Computed values

rev-vdW-DF2 run on reaction Hf(CpH)(NH2)CpCl* → Hf(CpH)(NH2)(Cp)* + Cl* on Hf/N-terminated HfN(100) finished: length of the breaking Hf-Cl bond in the transition state = 3.47 Å, magnitude of the imaginary frequency at the transition state in the rigid-slab approximation = 39 cm-1, net atomic Bader charges summed over the adsorbate in the transition state = -1.07 e, zero-point energy correction to the forward activation energy = -0.04 eV